DFT results

formula; space group; method; remark; static k value
tetragonal magnesium indium tantalum nitride (Mg2InTaN4); I-42m; r²SCAN; -; 9.8
monoclinic B4GaNa3O9; P21/m; r²SCAN; -; 5.9
orthorhombic B2BaBe2O6; Fddd; r²SCAN; -; 8.9
monoclinic GeMnNa2O4; Pc; r²SCAN+U and HSE06; -; 5.8
C6H26As2Mn3N8S6; P-1; r²SCAN+rVV10 and HSE06; -; 6.5
Ruddlesden-Popper Ba2ZrO4; I4/mmm; r²SCAN; -; 35.6
K2Ni(H2P2O7)2·2H2O; P-1; r²SCAN+U and HSE06; -; 5.4
Cu2ZnHfS4; I-42m; r²SCAN; -; 10.1
cubic zirconium tin fluoride (ZrSnF6); Fm-3m; r²SCAN; has imaginary modes; 15.0
Cu2ScO4; C2/c; r²SCAN and HSE06; -; 14.4
orthorhombic cesium neodymium cadmium telluride (CsNdCdTe3); Cmcm; r²SCAN and r²SCAN+rVV10; -; 12.0
orthorhombic O4Se3Sm4; Amm2; r²SCAN; -; 21.7
orthorhombic P2S6Tl2; Immm; r²SCAN; -; 19.6
Na2Te2O5; C2/c; r²SCAN; -; 17.9
defect chalcopyrite ZnGa2S4; I-4; r²SCAN; -; 8.6
orthorhombic potassium sodium indium phosphide (K2NaInP2); Ibam; r²SCAN and r²SCAN+rVV10; -; 11.2
Cu3TaTe2S2; Cmm2; r²SCAN; -; 7.5
orthorhombic FeLiO10Se4; Pnc2; r²SCAN+U and HSE06; -; 12.4
triclinic F12Sb2Sr; P-1; r²SCAN and r²SCAN+rVV10; -; 6.5
triclinic F8FeSb2; P-1; r²SCAN+U+rVV10 and HSE06; -; 11.5
double perovskite Ca2O6ScTa; -; r²SCAN; -; 30.0
orthorhombic manganese hafnium tungsten oxide (Mn2HfWO8); Cmmm; r²SCAN+U and HSE06; -; 26.8
orthorhombic barium strontium zinc oxide (BaSrZnO3); Cmcm; r²SCAN; -; 13.8
monoclinic silver iron fluoride (AgFe2F8); C2/m; r²SCAN+U and HSE06; -; 8.7